Simulation summary

[RPBE on rescaled PBEsol geometries] Pt (Fm-3m), Co impurity on the (111) surface, unreconstructed stepped (332) surface, 12.8 Å wide terraces, close-packed B steps with triangular microfacets, one first-layer Pt at the terrace center replaced by Co every 8.3 Å parallel to the step: Co magnetic moment = 2.2 Bohr magnetons
[r²SCAN] Ti (P63/mmc), Co substituting for Ti at the unstable stacking fault for 1/3[-12-10] slip on (10-10) (remark: this method probably overstates the magnetism): magnetic moment of Co at the site nearest the fault plane = 1.49 Bohr magnetons, local magnetic moment on Co in the bulk-like region away from the fault = 1.53 Bohr magnetons